Task: estimate the a collision-limit estimate on ωB97M(2)//PBE0-D3(BJ) with Lindemann falloff result for the gas-phase reaction AlHF2 → AlHF + F (remark: not checked against measurements).
Answer: log10 of an upper bound on the rate constant in s⁻¹ (300 °C, in 100 Pa of N2) -45.7

Task: estimate the a collision-limit estimate on ωB97M-V//PBE0-D3(BJ) with Lindemann falloff result for the gas-phase reaction Ir(MeCp)(cod) → Ir(MeCp) + cod (cod: 1,5-cyclooctadiene) (remark: not checked against measurements; the products need a change of spin).
Answer: log10 of an upper bound on the rate constant in s⁻¹ (300 °C, in 100 Pa of N2) -23.0

Task: estimate the a collision-limit estimate on ωB97M(2)//PBE0-D3(BJ) with Lindemann falloff result for the gas-phase reaction CH3C(CH2)NH2 → CH2C(CH2)NH2 + H (remark: not checked against measurements).
Answer: log10 of an upper bound on the rate constant in s⁻¹ (300 °C, in 100 Pa of N2) -18.0

Task: estimate the transition-state theory on r2SCAN-D4//PBE0-D3(BJ) with Lindemann falloff result for the gas-phase reaction AlCpI2 → AlCp + I2 (remark: the same calculation in ωB97M-V missed its lab check on main-group rates; the saddle lies below the separated products; the program warned about an electronic state; a bond opens before this saddle, over an unknown barrier).
Answer: log10 of an upper bound on the rate constant in s⁻¹ (300 °C, in 100 Pa of N2) -12.4

Q: What does a collision-limit estimate on ωB97M(2)//PBE0-D3(BJ) with Lindemann falloff give for the gas-phase reaction Al(CH3CH(CH2)CH3)2Br → Al(CH3CH(CH2)CH3)(CH3CHCH2)Br + CH3 (remark: not checked against measurements)?
A: The log10 of an upper bound on the rate constant in s⁻¹ (300 °C, in 100 Pa of N2) is -11.1.

Q: What does a collision-limit estimate on r2SCAN-D4//PBE0-D3(BJ) with Lindemann falloff give for the gas-phase reaction SiCl3OH → SiCl2OH + Cl (remark: not checked against measurements)?
A: The log10 of an upper bound on the rate constant in s⁻¹ (300 °C, in 100 Pa of N2) is -23.9.

Task: estimate the a collision-limit estimate on CCSD(T)//PBE0-D3(BJ) with Lindemann falloff result for the gas-phase reaction HMe-amd → CH3NC(CH3)NH + CH3 (HMe-amd: N,N'-dimethylacetamidine) (remark: not checked against measurements).
Answer: log10 of an upper bound on the rate constant in s⁻¹ (300 °C, in 100 Pa of N2) -11.1

Q: What does a collision-limit estimate on ωB97M-V//PBE0-D3(BJ) with Lindemann falloff give for the gas-phase reaction CH3C(CH3)O → CH3CO + CH3 (remark: not checked against measurements)?
A: The log10 of an upper bound on the rate constant in s⁻¹ (300 °C, in 100 Pa of N2) is -13.4.

Task: estimate the a collision-limit estimate on PBE0-D3(BJ) with Lindemann falloff result for the gas-phase reaction MoOBr → MoO + Br (remark: not checked against measurements).
Answer: log10 of an upper bound on the rate constant in s⁻¹ (300 °C, in 100 Pa of N2) -26.2

Task: estimate the a collision-limit estimate on ωB97M(2)//PBE0-D3(BJ) with Lindemann falloff result for the gas-phase reaction NCCHO → NCCO + H (remark: not checked against measurements).
Answer: log10 of an upper bound on the rate constant in s⁻¹ (300 °C, in 100 Pa of N2) -20.3

Q: What does transition-state theory on ωB97M-V//PBE0-D3(BJ) with Lindemann falloff give for the gas-phase reaction Rh(EtCp)(cod) → Rh(CH3)(cod) + cyclo[C(CH2)CHCHCHCH] (cod: 1,5-cyclooctadiene) (remark: this method missed its lab check on main-group rates; the saddle lies below the separated products; a bond opens before this saddle, over an unknown barrier)?
A: The log10 of an upper bound on the rate constant in s⁻¹ (300 °C, in 100 Pa of N2) is -12.4.

Q: What does a collision-limit estimate on ωB97M(2)//PBE0-D3(BJ) with Lindemann falloff give for the gas-phase reaction Pt(CH3)3Cp → Pt(CH3)3 + Cp (remark: not checked against measurements; far from the other functionals)?
A: The log10 of an upper bound on the rate constant in s⁻¹ (300 °C, in 100 Pa of N2) is -10.7.